Computed values

rev-vdW-DF2//r2SCAN+rVV10 gives the removal of one surface atom as NO(g) on initially bare ZrN(100), after adsorbing 2.4 O per nm² (0.84 nm² cell) (remark: not checked against measurements; a rebuilt layer, which a real surface needn't reach; an upper bound) an energy required for removal at the least strongly held site found, any ligands being taken from the surface of 5.70 eV.